Calculated properties

formula	symmetry	system	method	remark	result
MgSnO$_{3}$	No. 160	-	rigid-ion Morse (force field)	-	volume 11.8 Å³ per atom
NbMoSe$_{4}$	No. 187	-	PBE+D2	-	computed band gap 0.00 eV
ScInGaAlO6	R3	1 + 1 superlattice	vdW-DF-cx	-	electron effective mass 0.35 electron masses
TiSiN$_{2}$O	No. 9	-	DFT-PBE	-	volume 14.5 Å³ per atom
BiSbSe2Te	-	sheet	PBE+D3(BJ)	-	computed band gap 0.91 eV
Cs$_{2}$PtC$_{2}$	No. 164	-	DFT (LDA)	doubtful: it includes the strain energy of another functional's geometry	formation energy -0.03 eV per atom
Ba$_{2}$ZrPbO$_{6}$	No. 123	1/1 superlattice	DFT-PBEsol	doubtful: the gap is so narrow that the bands may be inverted	hole mass (harmonic mean over directions) 1.401 m_e
BiSbTe$_{3}$	-	sheet	PBE+D3(BJ)	-	computed band gap 0.82 eV